Formula	Symmetry	Case	Method	Remark	Result
H diffusion away from the bulk at the Si-terminated IrSi(011) surface	-	axes b < a < c, the most weakly bound atom of an adsorbed layer of 10.2 H atoms/nm² (8 per cell), with the others left on the surface, from its most stable site up to 2.15 Å deep to that on the surface	rev-vdW-DF2	not checked against measurements	overall barrier (without zero-point energy) 0.11 eV; zero-point correction to the barrier 0.03 eV; rate prefactor (300 °C) 8.1e+12 s⁻¹
electron-induced heterolytic cleavage CoClBr2 → CoBr2⁺ + Cl⁻ in the gas phase	-	-	PBE0-D3(BJ)//ωB97X-D3(BJ)	not checked against measurements; a ground state's spin is unsure	thermochemical threshold energy at 0 K 8.44 eV
the reaction CH3CH(CH3)N* → CH3C(CH3)N* + H* on Al/Ni-terminated NiAl(110)	-	-	RPBE//rev-vdW-DF2	not checked against measurements	reaction energy (each species adsorbed separately) 0.43 eV
La3ZrSb5	P63/mcm	r2SCAN structure	DFT-PBEsol	without dispersion, so weakly bound layers or chains may lie too far apart	product ρλ of resistivity and mean free path (constant mean free path, along a) 60.4 ×10⁻¹⁶ Ω m²; product ρλ of resistivity and mean free path (constant mean free path, along c) 18.7 ×10⁻¹⁶ Ω m²; product ρλ of resistivity and mean free path (constant mean free path, from the conductivity's mean over directions) 34.6 ×10⁻¹⁶ Ω m²
lone Mo adatom on the Au-alloyed Cu(111) surface, with Au in 25% of top-layer sites	-	-	RPBE	not checked against measurements; the added element's arrangement is assumed	barrier for exchange with a surface atom 0.806 eV
gaseous Cu(thd)	-	name: (2,2,6,6-tetramethyl-3,5-heptanedionato)copper	ωB97M-V without VV10//ωB97X-D3(BJ)	not checked against measurements	mean static electronic polarizability 24.7 Å³
Si2H6* + Br* → SiH3SiH2* + HBr* on Si-terminated tetragonal MoSi2(112)	-	-	r2SCAN+rVV10//rev-vdW-DF2	the same calculation in rev-vdW-DF2 missed its lab check; a lower path, on which other bonds change too, may exist	activation barrier from the separately adsorbed reactants 1.31 eV
Hf0.5Zr0.5O2:(Ge,Ti) in the polar Pca2₁ phase, on 6.25% and 6.25% of cation sites respectively	-	at zero stress, single quasirandom Hf14Zr14Ge2Ti2O64 supercell without domain walls, tensor axes: 1 long axis, 3 along P (P = 0 in fluorite)	DFT-r2SCAN	not checked against measurements	elastic constant C44 76 GPa; elastic constant C55 28 GPa; elastic constant C66 93 GPa
cubic strontium titanate	-	W in an interstitial position	DFT-r2SCAN	-	distance from the W atom to its nearest neighbour, O (charge +6) 1.79 Å; distance from the W atom to its nearest neighbour, O (charge +5) 1.88 Å; distance from the W atom to its nearest neighbour, O (charge +4) 1.91 Å; distance from the W atom to its nearest neighbour, O (charge 0) 2.08 Å
amorphous In-Ga oxide (In:Ga = 1:1)	-	O atom (bonded to 2 In and 1 Ga; 3.98 Å from the defect) at interstitial H (charge +1; as a hydroxyl; nearest metals Ga at 2.5 Å, Ga at 2.6 Å, In at 2.7 Å, In at 3.0 Å and In at 3.0 Å)	DFT-r2SCAN	such values missed their lab check; a learned potential made the glass	quadrupole coupling C_Q of ¹⁷O 4.71 MHz; field-gradient asymmetry η 0.41
amorphous multicomponent oxide with In, Ga and Zn cations in a mole ratio of 4:2:3	-	O atom (bonded to 2 In and 2 Ga; 2.74 Å from the defect) at an O vacancy (charge +2; the missing O was bonded to 1 In, 2 Ga and 1 Zn; nearest metals In at 2.2 Å, Ga at 2.2 Å, Ga at 2.4 Å, Zn at 3.1 Å and Ga at 3.2 Å)	DFT-r2SCAN	such values missed their lab check; a learned potential made the glass; the structure isn't a minimum in HSE06	quadrupole coupling C_Q of ¹⁷O -2.07 MHz; field-gradient asymmetry η 0.82
Hf–Au pair (neutral atoms, isolated)	-	b = 0 trajectory on the lowest electronic state found, as a function of relative translational energy	scalar-relativistic ωB97M-V	not checked against measurements; lacks spin-orbit coupling, which matters here	distance of closest approach (at 1 eV) 1.979 Å; distance of closest approach (at 3 eV) 1.890 Å; distance of closest approach (at 10 eV) 1.713 Å; distance of closest approach (at 30 eV) 1.495 Å; distance of closest approach (at 100 eV) 1.232 Å
NH2/NH-terminated amorphous Si3N4 (4.3 NH2/nm², 4.3 NH/nm²)	-	MoCl5 adsorbed on a full inhibitor layer of octylphosphonic acid (bound by OctPO3H2 + NH2* → PC8H18O3* + NH3; 4.3 per nm²), less one molecule per cell,, 1.16 nm² supercell	transition-state theory on r2SCAN+rVV10	not checked against measurements; one patch of a glass that a learned potential made; the reference layer relaxed to a lower form; the slab has a lower form; with estimated vibrations	log10 of the rate constant of molecular desorption in s⁻¹ (250 °C) 13.0
Al(C2H5)Cp adsorbed on Al/Rh-terminated RhAl(110)	-	-	rev-vdW-DF2	-	shortest bond from adsorbate Al to surface Rh 2.51 Å; shortest bond from adsorbate Al to surface Al 2.59 Å; shortest bond from adsorbate C to surface Rh 2.26 Å; shortest bond from adsorbate C to surface Al 2.26 Å; longest Al-C bond length within the adsorbate 2.29 Å; longest C-C bond length within the adsorbate 1.54 Å
Al5Mo	No. 167	-	DFT-r2SCAN	not checked against measurements	Fermi surface area summed over both spins 14.3 Å⁻²; mean Fermi velocity 6.88 ×10⁵ m/s; density of states at the Fermi level 0.240 states/(eV atom)
O-site vacancy in an amorphous InGaZnO4 model cooled at 270 K/ps	-	32 sites able to capture electrons sampled, E_F − E_CBM = 0	DD-PBE0	a learned potential made the glass; not checked against measurements	share of sites whose stable charge is 0 75 %; share of sites whose stable charge is +2 25 %